tetragonal WGeSi in I4mm, no. 107, Cr<sub>W</sub>, 1 out of 9 by DFT (PBE) => substitution energy 0.18 eV
trigonal TaInS<sub>2</sub> in P3m1, no. 156, Br<sub>S</sub>, 1 out of 18 by DFT (PBEsol) => substitution energy 0.63 eV
tetragonal CeCu2Ge2 in I4/mmm, Ga at the Ge position, 1 in 10 by DFT (PBE) => substitution energy 0.12 eV
hexagonal tungsten sulfoselenide in P-6m2, no. 187, P<sub>S</sub> (site 2 of 2), 1 out of 12 by vdW-DF (remark: doubtful: it includes the strain energy of another functional's geometry) => substitution energy 1.84 eV
GaAl4P5 in Cm, As substituting for P (site 3 of 5), 1 in 15 by PW91 (remark: doubtful: it includes the strain energy of another functional's geometry) => substitution energy 0.31 eV
orthorhombic TaWCN in Pmm2, no. 25, B<sub>C</sub>, 1 out of 8 by MACE-MPA-0 (machine-learned potential) => substitution energy 0.28 eV
cubic Ru<sub>3</sub>RhAl<sub>4</sub> in Im-3m, no. 229, Pt<sub>Rh</sub>, 1 out of 4 by r²SCAN+rVV10 => substitution energy -0.38 eV
tetragonal PbFBr in P4/nmm, no. 129, Te<sub>Br</sub>, 1 out of 8 by DFT (PBEsol) => substitution energy 2.76 eV
body-centered cubic molybdenum, Hf<sub>Mo</sub>, 1 out of 32 by LAK (remark: doubtful: it includes the strain energy of another functional's geometry) => substitution energy -0.50 eV
rhombohedral SiGe in R-3m, no. 166, Sb<sub>Ge</sub>, 1 out of 14 by DFT (PBEsol) (remark: doubtful) => substitution energy 0.87 eV
orthorhombic Nb<sub>2</sub>WMoS<sub>8</sub> in Pmm2, no. 25, Se<sub>S</sub> (next to 1 Nb and 2 W), 1 out of 16 by PET-MAD-S 1.6 (machine-learned potential) (remark: doubtful: it includes the strain energy of another functional's geometry) => substitution energy 0.37 eV
PtCuAl4 in I422, Cd substituting for Al, 1 in 16 by MACE-MPA-0 (machine-learned potential) => substitution energy 0.70 eV
trigonal Au<sub>2</sub>CuSn<sub>3</sub> in P-3m1, no. 164, As<sub>Sn</sub> (site 1 of 3), 1 out of 18 by MACE-MPA-0 (machine-learned potential) => substitution energy 0.42 eV
SrAg4AsSb in R3m, Ge substituting for As, 1 in 4 by DFT (PBEsol) => substitution energy 0.47 eV
TiZrP2Cl2, gallium at the titanium position in a sheet, 1 in 6 by DFT (PBEsol) => substitution energy 2.22 eV
PtSSe in P-3m1, Bi substituting for Pt, 1 in 8 by r²SCAN+rVV10 (remark: doubtful: it includes the strain energy of another functional's geometry) => substitution energy 1.46 eV
trigonal TiSnS<sub>4</sub> in P-3m1, no. 164, Br<sub>S</sub> (next to 3 Ti), -1.2% (0001) epitaxial strain, dopant fraction 1/16 by PET-OMat-S+D3(BJ) (machine-learned potential) => substitution energy -0.38 eV
trigonal Cs<sub>5</sub>RbCl<sub>6</sub> in P-3m1, no. 164, I<sub>Cl</sub> (site 3 of 3), 1 out of 18 by MACE-MPA-0 (machine-learned potential) => substitution energy 0.91 eV
SrNb3O6 in R3m, Y substituting for Sr, 1 in 7 by vdW-DF-C09 (remark: doubtful: it includes the strain energy of another functional's geometry) => substitution energy -0.37 eV
ZnS in R3m, P substituting for S, under -1% of biaxial strain in the (111) plane, 1 in 16 by MACE-MPA-0 (machine-learned potential) => substitution energy 1.62 eV
CdAl2O4 in I41/amd, Tl substituting for Cd, 1 in 4 by r²SCAN+D3(BJ) (remark: doubtful: it includes the strain energy of another functional's geometry) => substitution energy 2.62 eV
trigonal Mg<sub>4</sub>S<sub>3</sub>Te in P3m1, no. 156, Sb<sub>Te</sub>, 1 out of 4 by DFT-LDA (remark: doubtful: it includes the strain energy of another functional's geometry) => substitution energy 1.83 eV
tetragonal YScCo4B4 in P4/mmm, Hf at the Y position, 1 in 4 by MACE-MPA-0 (machine-learned potential) => substitution energy 0.08 eV
trigonal Ge<sub>7</sub>Si in P3m1, no. 156, Mn<sub>Si</sub>, 1 out of 4 by PET-OMat-S (machine-learned potential) => substitution energy 1.58 eV
A15 V<sub>3</sub>Co, Fe<sub>Co</sub>, 1 out of 8 by DFT (PBEsol) => substitution energy -0.02 eV
hexagonal Zn<sub>2</sub>SSe in P6<sub>3</sub>mc, no. 186, P<sub>S</sub>, 1 out of 8 by DFT (PBE) => substitution energy 2.08 eV
Sn5Ge4Si in Cm, Sb substituting for Sn (site 3 of 5), 1 in 15 by r2SCAN meta-GGA => substitution energy 0.33 eV
monoclinic Al<sub>2</sub>B<sub>3</sub>P<sub>5</sub> in Cm, no. 8, Si<sub>B</sub> (site 3 of 3), 1 out of 9 by DFT (PBEsol) => substitution energy 0.53 eV
trigonal InGa<sub>5</sub>As<sub>6</sub> in P3m1, no. 156, Zn<sub>Ga</sub> (site 2 of 5), 1 out of 20 by DFT (PBE) (remark: doubtful: it includes the strain energy of another functional's geometry) => substitution energy 0.51 eV
InGa2PAs2 in Cm, Si substituting for P, 1 in 5 by PET-MAD-S 1.6 (machine-learned potential) => substitution energy 1.51 eV
trigonal InGa<sub>2</sub>N<sub>3</sub> in P3m1, no. 156, Sn<sub>In</sub> (site 1 of 2), 1 out of 6 by PET-OMat-S (machine-learned potential) => substitution energy 0.07 eV
orthorhombic SrPbGeO<sub>4</sub> in P2<sub>1</sub>2<sub>1</sub>2<sub>1</sub>, no. 19, N<sub>O</sub> (site 1 of 4), 1 out of 16 by DFT (PBE) => substitution energy 4.74 eV